Simulation summary

A substitutional Ta impurity at the La site in hexagonal La<sub>2</sub>O<sub>3</sub> [P-3m1] was studied in HSE (remark: spin-orbit coupling matters here, and is left out; less sure for a partly filled d or f shell; r2SCAN misplaces the host's 4f levels; the host's gap may be too narrow), where its E(2+/0) - E<sub>VBM</sub> equals 4.31 eV, its E<sub>CBM</sub> - E(2+/0) equals 0.96 eV, its E(0/2-) - E<sub>VBM</sub> equals 4.71 eV and its E<sub>CBM</sub> - E(0/2-) equals 0.56 eV. Within r2SCAN+rVV10 + spin-orbit coupling, Mo–Se divacancy in freestanding monolayer 2H-MoSe<sub>2</sub> (remark: such values missed their lab check) is found to have an E(+/0) - E<sub>VBM</sub> of -0.05 eV, a donor ionization energy (+/0) of 1.51 eV, an ε(+1/0) − E<sub>vac</sub> of -5.53 eV, an acceptor ionization energy (0/-) of 0.75 eV, an E<sub>CBM</sub> - E(0/-) of 0.71 eV and an ε(0/-1) − E<sub>vac</sub> of -4.73 eV. an adatom of Al on free-standing monolayer GaS was studied in rev-vdW-DF2 (remark: such values missed their lab check), where its E(2+/+) - E<sub>VBM</sub> equals -0.93 eV, its E<sub>CBM</sub> - E(2+/+) equals 3.36 eV, its ε(+2/+1) − E<sub>vac</sub> equals -7.38 eV, its E(+/0) - E<sub>VBM</sub> equals 1.87 eV, its donor ionization energy (+/0) equals 0.56 eV and its ε(+1/0) − E<sub>vac</sub> equals -4.58 eV. Within r2SCAN with HSE06 band edges + a hydrogenic model with r2SCAN's band mass, a substitutional Sb impurity at the Si site in zinc-blende SiC (remark: this method missed its lab check) is found to have an E(+/0) - E<sub>VBM</sub> of 2.19 eV and a donor ionization energy (+/0) of 0.04 eV. A Ga-vacancy complex in c-Si (net spin 0 μB at charge +1 and 1 μB at charge 0) was studied in HISS (remark: this method missed its lab check), where its E(+/0) - E<sub>VBM</sub> equals 0.39 eV and its donor ionization energy (+/0) equals 1.03 eV. A substitutional In impurity at the Ba site in tetragonal perovskite BaTiO<sub>3</sub> was studied in r2SCAN with HSE06 band edges (remark: the perfect host is probably unstable at 0 K; the host's gap is unsure; this method missed its lab check), where its E(+/0) - E<sub>VBM</sub> equals 2.44 eV, its donor ionization energy (+/0) equals 0.87 eV, its acceptor ionization energy (0/-) equals 2.76 eV and its E<sub>CBM</sub> - E(0/-) equals 0.54 eV. Br on O's site in beta-Ga2O3 [C2/m] (on the 4i site with 3 Ga neighbours at a mean 1.91 Å) was studied in DD-RSH-CAM (remark: the carriers may be the host's own; a charge may not be stable; the host's gap may be too wide; this method missed its lab check), where its E(2+/+) - E<sub>VBM</sub> equals 0.83 eV and its E<sub>CBM</sub> - E(2+/+) equals 4.91 eV. H on Te's site in α-GeTe [R3m] was studied in HSE (remark: spin-orbit coupling matters here, and is left out; a charge may not be stable; a less sure level; this method missed its lab check), where its E(+/-) - E<sub>VBM</sub> equals 0.04 eV and its E<sub>CBM</sub> - E(+/-) equals 0.69 eV.